Simulation summary

Formula  Symmetry  Method  avg. Im ε$_{inter}$ for λ from 800 to 2500 nm
BaSrGa$_2$Si$_2$  P-3m1, trigonal  r2SCAN meta-GGA  8.3